Calculated properties

Q: What does PBEsol give for Nb2CSb MAX phase (P63/mmc)?
A: The B_0 is 190 GPa.

Q: What does PET-MAD-S 1.6 (machine-learned potential) give for SrLaAu2P2 (P-3m1)?
A: The formation energy per atom is -1.09 eV atom⁻¹.

Q: What does HSE06+BSE give for beryllium monosulfide (P4/nmm, No. 129) (at the lattice parameters of BeSe)?
A: The binding energy E_b of the lowest-energy direct exciton is 0.527 eV and the n_BSE(589 nm) is 2.255.

Task: estimate the PET-OMAD-S (machine-learned potential) result for Li2LaBiTe4 (P2/m).
Answer: Hill-averaged shear modulus G_H 15.53 GPa, E_Hill 40.06 GPa, VRH Poisson's ratio 0.290, longitudinal wave velocity of the polycrystalline aggregate 2.909 km s⁻¹, polycrystalline transverse sound velocity 1.583 km s⁻¹ and Θ_D (elastic) 170.7 K

Q: What does HSE06 give for Sr2CuO3 (Immm) (+1% biaxial strain in the (010) plane) (remark: without LO-TO splitting)?
A: The highest optical phonon frequency at Γ is 537 cm-1.

Q: What does r2SCAN give for SnPb (Pmna, No. 53)?
A: The average DOS within approximately ±0.2 eV of the Fermi level is 0.174 states/eV per atom.

Task: estimate the r2SCAN result for Pb2Ge3C (Cm) (at 6 GPa).
Answer: maximum first-shell Ge–neighbour separation r_max 2.672 Å and volume change -7.756 %

Q: What does PET-OMat-S (machine-learned potential) give for Nb2ScSi (P4/mmm, No. 123) (remark: doubtful: the cell is unstable against strain in DFT)?
A: The elastic tensor component C44 is 50.80 GPa and the VRH Poisson's ratio is 0.322.